DFT results

| crystal | case | functional | remark | segregation energy from a substitutional site in bulk Ag (negative if bound) [eV] |
|---|---|---|---|---|
| S at the Σ9 (221)[1-10] symmetric tilt grain boundary in fcc Ag | substituting for Ag 0.6 Å from the boundary plane, one solute atom per 0.76 nm² | DFT (r2SCAN) | this method missed its lab check | -0.38 |